First-principles data

- LaSi₂TaO₈ in I4̄m2, no. 119: HSE06@PBE calculated direct band gap 5.123 eV
- ZnMg₄HgS₄Se₂ in Cm, no. 8, sulfur-site bismuth (BiS) (site 1 of 4), 1 of 8 replaced: DFT (r2SCAN) a 21.49 Å, cell parameter along the b axis 4.169 Å, unit cell dimension c 6.640 Å, doped-site bond distance d_avg, averaged over the 4 nearest neighbours 2.753 Å, relative change in volume per atom 4.164 %
- (010) titanium dioxide surface in Pnma, no. 62, 9.4-Å-thick slab: hybrid DFT (HSE06) ionization potential 8.39 eV; vs observed: TiO2 (phase not stated): ionisation energy 7.3 eV
- GaAl2N3 in P2, S substituting for N (next to 2 Al and 2 Ga), 1 in 12: DFT (r2SCAN) a 4.495 Å, cell parameter along the b axis 4.489 Å, unit cell dimension c 7.115 Å, doped-site bond distance d_avg, averaged over the 4 nearest neighbours 2.259 Å, relative change in volume per atom 5.503 %